## monoclinic zirconium titanium molybdenum silicide ZrTiMo₂Si₄ in Pm
HSE06 results
DOS within ~0.2 eV of EF: 0.258 states/eV per atom

## tetragonal zirconium niobium antimonide ZrNbSb in I4/mmm
r2SCAN+SOC results
V/N: 21.2 Å3/atom

## orthorhombic yttrium scandium gallium nitride YSc₂GaN₄ in Cmmm
r2SCAN results
me*: 0.29 m_0

## trigonal RbGeAs in P3m1, fixed KGeAs cell
r2SCAN+D3(BJ) results
computed electronic band gap: 0.40 eV